Calculations on the (100) surface plane of orthorhombic Ru$_2$YCP (Cmcm, orthorhombic) (5.6 Å film) with r2SCAN meta-GGA yield a mean distance to the nearest neighbour of 2.090 Å, a distance between the film's outermost nuclei of 3.803 Å and a shortest distance between two atoms of 1.819 Å.
Calculations on the (010) surface plane of monoclinic AlGaPSb (Cm, monoclinic) (8.2 Å film) with HSE06 hybrid DFT yield a mean distance to the nearest neighbour of 2.416 Å, a distance between the film's outermost nuclei of 7.163 Å and a shortest distance between two atoms of 2.307 Å.